- H scission step SiH3OC(CH3)(CHC(CH3)(O))* → SiH2OC(CH3)(CHC(CH3)(O))* + H* on the (0001) facet of Co: r²SCAN+rVV10//rev-vdW-DF2 (remark: the same calculation in rev-vdW-DF2 missed its lab check; the path may rise further; it probably has a faster way to split; only an estimate, as no saddle converged; further bonds break past the saddle) transition-state energy relative to the gas-phase reactant -0.91 eV
- chain-C6(ad) → CCCC(ad) + C2(ad) on the Al–Ni termination of NiAl(110), chain-C6: a chain of bare carbon atoms: RPBE//rev-vdW-DF2 (remark: not checked against measurements) Δ_rE for separately adsorbed species 0.50 eV
- amorphous multicomponent oxide with In, Ga and Zn cations in a mole ratio of 10:1:1, In atom (neighbours O at 2.08, 2.15, 2.16 and 2.18 Å; nearest metal In at 2.99 Å; 2.9 Å from the defect) with the most spin in its sphere at an O vacancy holding one H (charge 0; as H on metal; the missing O was bonded to 4 In; nearest metals In at 1.9 Å, In at 2.3 Å, Zn at 2.6 Å, In at 2.8 Å and In at 2.9 Å): LAK on r²SCAN geometries (remark: not checked against measurements; a learned potential made the glass; it may ionize in a larger cell; the isotropic part lacks core polarization; this form is never the stable one in HSE06) ¹¹⁵In isotropic hyperfine coupling constant 2869 MHz, smallest-magnitude principal value of the ¹¹⁵In hyperfine tensor 2777 MHz, middle eigenvalue of the In-115 hyperfine matrix (ordered by magnitude) 2781 MHz, strongest principal hyperfine coupling to the indium-115 nucleus 3048 MHz
- aminated monoclinic HfO2(001) with bridging NH2 and OH densities of 3.8 and 3.8 nm⁻², etch step *Hf + *NH2 + HF(g) → *Hf-F + NH3(g) (HF turning NH2 into NH3), 1.06 nm^2 surface supercell: r²SCAN+rVV10 (remark: not checked against measurements; a better way to the gas may need less; no saddle was found; the barrier from the intact adsorbed state is unknown; the surface is metastable, as it has a lower form) overall activation barrier including product desorption (maximum energy increase from any state to a subsequent one) 1.24 eV
- one Ag atom on free-standing monolayer h-BN with a 21.8° tilt boundary of pentagons and heptagons, with N-N bonds: rev-vdW-DF2 on r²SCAN+rVV10 geometries (remark: the same calculation in r2SCAN+rVV10 missed its lab check) E_sheet + E_free atom − E_sheet+atom at the most stable site 0.21 eV, energy at the penetration transition state, referenced to the free atom 4.64 eV, energy at the global minimum site vs. adatom on the pristine sheet -0.03 eV, transition-state energy for passing through the sheet, relative to an adatom on the pristine sheet 4.81 eV
- amorphous multicomponent oxide with In, Ga and Zn cations in a mole ratio of 2:1:2, O atom (neighbours Ga at 1.87 Å (which has 5 O), Zn at 1.97 Å (4 O), In at 2.23 Å (5 O), In at 2.31 Å (6 O); 2.96 Å from the defect) at an O vacancy (charge 0; the missing O was bonded to 2 In and 2 Zn; nearest metals Zn at 1.6 Å, Zn at 1.7 Å, In at 1.9 Å, In at 2.6 Å and Ga at 3.4 Å): LAK with a full core hole on r²SCAN geometries (remark: such values missed their lab check; a learned potential made the glass) ΔE_onset (O K-edge XAS, relative to the same atom without the defect) -0.28 eV, shift of the intensity-weighted mean energy of the O K-edge absorption vs. the same atom with the defect absent 0.20 eV
- bare wurtzite ZnO(10-10), ordered monolayer of the phosphonic acid C18H39O3P (R-PO(OH)2 → RPO3H* + H*, R = octadecyl, H* on a surface anion), 3.98 molecules/nm², 2 per cell: optB88-vdW on rev-vdW-DF2 geometries (remark: this kind of calculation missed its lab check; such changes were mostly too negative; a proton has passed between the heads, so the equation gives their average form) change in work function after coating, taken as the vacuum-level step with band bending neglected -0.33 eV
- free-standing monolayer WSSe (Janus 2H): r²SCAN+rVV10 with spin–orbit coupling (remark: such values missed their lab check) energy of the top of the valence band, referenced to the vacuum level -5.43 eV
- RhCl(CO) + N2H4 → Rh(NH2)2Cl(CO) (gas phase, oxidative addition): ωB97X-D3(BJ) molar reaction entropy Δ_rS at T = 298 K and p = 1 bar -170.1 J/(mol K), ΔZPE_rxn 3.7 kJ mol⁻¹
- gas-phase reaction WOF → WF + O: ωB97M(2)//PBE0-D3(BJ) (remark: not checked against measurements) ΔH_298K of reaction 765.3 kJ mol⁻¹
- Ni3Si (Pm-3m), N migration by the interstitial mechanism, under 1 bar each of NH3 and H2, as if the solution stayed dilute and no compound formed: RPBE + harmonic transition-state theory on rescaled r²SCAN geometries and vibrations (remark: not checked against measurements; reaching this path from the most stable site may cost more) common logarithm of the permeability coefficient in atoms per metre per second at 100 °C -27.4, common logarithm of the permeability coefficient in atoms per metre per second at 400 °C -4.6, common logarithm of the permeability coefficient in atoms per metre per second at 800 °C 6.2
- (001) slab of HfO2 in the polar orthorhombic Pca2_1 phase between the NiO2 faces of shorted LaNiO3(001) electrodes, 8 cation planes thick, cubic perovskite LaNiO3 strained to fit the film, abrupt single-domain model, polarization counted from cubic fluorite: r²SCAN+rVV10 (remark: the same calculation in HSE06 missed its lab check; the electrode is strained by up to 6.6%; an electrode reconstructed; a band edge is near the Fermi level in r2SCAN+rVV10, so carriers may spill into the film) φ_Bn at the interface where P points from the electrode into the film 4.92 eV, φ_Bn at the interface where P points from the film into the electrode 4.55 eV, p-type Schottky barrier with polarisation pointing away from the interface 0.03 eV, hole injection barrier at the electrode to which the polarization points 0.40 eV
- Nb (Im-3m), Y on Nb's site at the top of the slip by 1/2[1-11] on (110): DFT (r2SCAN) net atomic charge of Y from Bader analysis, site nearest the fault plane 1.15 e, nearest-neighbour distance of Y at the site closest to the fault plane 2.935 Å, Bader charge of Y far from the fault 1.13 e, nearest-neighbor distance of Y far from the fault 2.986 Å, V_rel (far from the fault) 9.3 Å3
- hcp Ru Σ7 (21-30)[0001] symmetrical tilt grain boundary with Ag impurity, replacing the least crowded ruthenium atom, one solute atom for every 0.61 nm²: DFT (r2SCAN) (remark: this method missed its lab check) ΔE_seg (bulk Ru substitutional reference, negative = exothermic segregation) -1.53 eV
- a-InGaZnO4 (low density, 5.53 g/cc), In atom (bonded to 6 O at 2.06 to 2.42 Å), defect-free, melt-quenched sample 7: r²SCAN with semicore states (remark: such values missed their lab check, which had only other elements; a learned potential made the glass) ¹¹⁵In C_Q -249 MHz
- amorphous Si3N4 with 4.3 NH2 and 4.3 NH per nm², reaction NH2* + benzaldehyde → N=C7H6* + H2O, 1.16 nm² cell: r²SCAN+rVV10 (remark: not checked against measurements; its edge-sharing tetrahedra may be unusually reactive; one patch of a glass that a learned potential made; the slab has a lower form) energy change of reaction from isolated reactants to adsorbed products -0.74 eV, reaction energy from the separated reactants to the separated products -0.10 eV, desorption energy E_des of the gas-phase product 0.64 eV